Simulation summary

Compound, Space group, System, Functional, Remark, Result
LiBi4Nb3O14, C2/c, +4.5% shear strain between [001] and [010], DFT-LDA, -, directional harmonic mean hole mass ⟨1/mh*⟩⁻¹ 1.290 m_e
SnSi5N8, "Pm, monoclinic", -, GFN1-xTB (tight binding), -, directional harmonic mean hole mass ⟨1/mh*⟩⁻¹ 2.172 m_e; polycrystalline shear modulus in the Voigt-Reuss-Hill approximation 73.47 GPa; VRH-averaged elastic modulus E 188.9 GPa; Poisson's ratio (Voigt–Reuss–Hill average) 0.286; Vickers hardness HV from an empirical formula 11.09 GPa
Mg3Ga3Si2SbO14, P321, -, GGA-PBEsol, doubtful, directional harmonic mean hole mass ⟨1/mh*⟩⁻¹ 3.184 m_e
PtSeO4, "Cmcm, orthorhombic", -, DFT-LDA, -, directional harmonic mean hole mass ⟨1/mh*⟩⁻¹ 1.891 m_e
Rb5LiSbAs, R3m, on the lattice of K5LiSbAs, r²SCAN, -, directional harmonic mean hole mass ⟨1/mh*⟩⁻¹ 1.239 m_e
Ba2TlNbO6, "R-3, rhombohedral", +1.6% strain applied along the [0001] axis, GGA-PBEsol, doubtful, directional harmonic mean hole mass ⟨1/mh*⟩⁻¹ 0.764 m_e
WMo3S6Se2, "Imm2, orthorhombic", at 1 GPa, r2SCAN+rVV10, -, directional harmonic mean hole mass ⟨1/mh*⟩⁻¹ 0.735 m_e
LiH4PCO3, P21/c, +1.2% uniaxial strain along [010], r2SCAN+D3(BJ)-ATM, doubtful: the cell may not be fully relaxed, directional harmonic mean hole mass ⟨1/mh*⟩⁻¹ 3.958 m_e; E_strain 0.124 meV/atom; uniaxial stress (tension positive) 0.319 GPa
SnGe9Si2, P-4m2, -, EV93, -, directional harmonic mean hole mass ⟨1/mh*⟩⁻¹ 0.089 m_e
YSc3O6, "R-3, rhombohedral", -, MS-B86bl, doubtful, directional harmonic mean hole mass ⟨1/mh*⟩⁻¹ 2.229 m_e
silver gallium ditelluride (AgGaTe2), "I-42d, tetragonal", +0.5% strain applied along the [110] axis, r²SCAN, -, directional harmonic mean hole mass ⟨1/mh*⟩⁻¹ 0.166 m_e; E_strain 0.107 meV/atom; uniaxial stress (tension positive) 0.241 GPa
C18H12N4, "P-1, triclinic", at 0.5 GPa, rVV10, doubtful, directional harmonic mean hole mass ⟨1/mh*⟩⁻¹ 0.666 m_e